DFT results

[r²SCAN on r²SCAN+rVV10 geometries] a free-standing (112) film of 8 cation layers cut from tetragonal (P42/nmc) HfO2, indexed on a 3.6 × 3.6 × 5.2 Å cell, with 1 × (3 O replaced by 2 N) on each face per 36 Å² cell (remark: not checked against measurements; it may have no barrier to the lower form; only metastable): surface energy (mean of both faces, relative to the crystal and free NH3 and H2O at 0 K) = 3.69 J/m^2, magnitude of the vacuum-level offset between the two faces = 0.01 eV